DFT results

formula & method & remark & rate per path of hopping in the second easiest direction (25 °C) [s⁻¹] & rate per path of hopping in the second easiest direction (100 °C) [s⁻¹] & rate per path of hopping in the second easiest direction (250 °C) [s⁻¹] & rate per path of hopping in the second easiest direction (400 °C) [s⁻¹] \\
\hline
adsorbed F monomer on clean TaN(100) (cubic, distorted) & transition-state theory on rev-vdW-DF2 & the same calculation in r2SCAN+rVV10 missed its lab check on barriers; a soft, vacancy-free slab, unlike the real crystal & 3.3e-06 & 0.014 & 200 & 40000 \\
a single N adatom on Cu(110) & transition-state theory on PBEsol with r²SCAN+rVV10's prefactor & the same calculation in r2SCAN+rVV10 missed its lab check on barriers & 0.00044 & 0.83 & 4500 & 520000 \\
adsorbed Pd monomer on the p(2×2) buckled-dimer phase of clean Si(100) & transition-state theory on HSE06//r²SCAN+rVV10 with r²SCAN+rVV10's prefactor & the same calculation in r2SCAN+rVV10 missed its lab check on barriers & 22000 & 840000 & 5.4e+07 & 5.4e+08 \\
single Si adatom on bare C54-TiSi2(001) & transition-state theory on RPBE with r²SCAN+rVV10's prefactor & the same calculation in r2SCAN+rVV10 missed its lab check on barriers; the thin slab distorts; the surface is metastable, as it has a lower form & 0.00026 & 0.50 & 2800 & 340000 \\